Simulation summary

Task: estimate the HSE06 on r2SCAN geometries result for an O atom (bonded to 1 In, 1 Ga and 1 Zn; 2.96 Å from the defect) at an O vacancy (charge 0; the missing O was bonded to 2 In, 1 Ga and 1 Zn; nearest metals Ga at 1.5 Å, In at 2.1 Å, In at 2.6 Å, Zn at 2.9 Å and Zn at 3.0 Å) in a-InGaZnO (In:Ga:Zn = 3:2:1) (remark: such values missed their lab check; a learned potential made the glass).
Answer: ¹⁷O quadrupole coupling C_Q (eQV_zz/h) 4.39 MHz

Task: estimate the HSE06 on r2SCAN geometries result for an O atom (neighbours Ga at 1.88 Å (which has 4 O), Ga at 1.89 Å (4 O), Ga at 1.98 Å (4 O); 2.21 Å from the defect) at an O vacancy (charge +2; the missing O was bonded to 1 In and 2 Ga; nearest metals Ga at 2.1 Å, Ga at 2.4 Å, In at 2.5 Å, Ga at 3.6 Å and Ga at 3.6 Å) in In-Ga-O in the amorphous phase (In:Ga at. ratio 1:5) (remark: such values missed their lab check; a learned potential made the glass; includes a lasting rearrangement of the glass).
Answer: ¹⁷O quadrupole coupling C_Q (eQV_zz/h) 7.23 MHz and quadrupolar asymmetry 0.43

Q: What does HSE06 on r2SCAN geometries give for an O atom (bonded to 2 In and 1 Ga; 3.51 Å from the defect) at interstitial H (charge -1; as a hydroxyl; nearest metals Ga at 2.5 Å, In at 2.6 Å, In at 2.7 Å, In at 3.0 Å and In at 3.2 Å) in a-InGaZnO (In:Ga:Zn = 2:3:1) (remark: such values missed their lab check; a learned potential made the glass; it may ionize in a larger cell; metals trap two of the electrons, and in HSE06 such forms are almost never as stable as charge +1)?
A: The ¹⁷O quadrupole coupling C_Q (eQV_zz/h) is 5.62 MHz.

Task: estimate the HSE06 on r2SCAN geometries result for an O atom (neighbours Ga at 1.94 Å (which has 4 O), Ga at 1.97 Å (5 O), Ga at 2.07 Å (5 O); 2.23 Å from the defect) at an O vacancy holding one H (charge +1; as H on metal; the missing O was bonded to 3 Ga; nearest metals Ga at 1.8 Å, Ga at 1.8 Å, Ga at 2.0 Å, Zn at 2.9 Å and Ga at 3.0 Å) in Ga-Zn-O in the amorphous phase (Ga:Zn at. ratio 5:1) (remark: such values missed their lab check; a learned potential made the glass).
Answer: ¹⁷O quadrupole coupling C_Q (eQV_zz/h) 6.96 MHz and quadrupolar asymmetry 0.22

Q: What does r2SCAN with semicore states give for an O atom (bonded to 1 Ga and 2 Zn at 1.81 to 1.93 Å) in Ga-Zn-O in the amorphous phase (Ga:Zn at. ratio 1:5) (quenched structure 5, no defects) (remark: such values missed their lab check; a learned potential made the glass)?
A: The ¹⁷O quadrupole coupling C_Q (eQV_zz/h) is 3.95 MHz.

Task: estimate the LAK on r2SCAN geometries result for an O atom (bonded to 2 In and 2 Ga at 1.97 to 2.38 Å) in In-Ga-O in the amorphous phase (In:Ga at. ratio 2:1) (quenched structure 8, no defects) (remark: such values missed their lab check; a learned potential made the glass).
Answer: ¹⁷O quadrupole coupling C_Q (eQV_zz/h) 2.97 MHz

Task: estimate the r2SCAN result for an O atom (neighbours Ga at 1.91 Å (which has 4 O), Ga at 2.04 Å (5 O), In at 2.20 Å (6 O); 3.63 Å from the defect) at interstitial H (charge -1; as H on metal; nearest metals Ga at 1.7 Å, In at 2.1 Å, Ga at 2.5 Å, Ga at 3.1 Å and Ga at 3.4 Å) in In-Ga-O in the amorphous phase (In:Ga at. ratio 1:2) (remark: such values missed their lab check; a learned potential made the glass; usually not the lowest form at this charge).
Answer: ¹⁷O quadrupole coupling C_Q (eQV_zz/h) 3.89 MHz and quadrupolar asymmetry 0.58

Task: estimate the LAK on r2SCAN geometries result for an O atom (bonded to 2 Ga and 1 Zn at 1.82 to 1.98 Å) (the higher in coupling of 2 such) in a-InGaZnO (In:Ga:Zn = 1:4:1) (quenched structure 3, no defects) (remark: such values missed their lab check; a learned potential made the glass).
Answer: ¹⁷O quadrupole coupling C_Q (eQV_zz/h) 5.09 MHz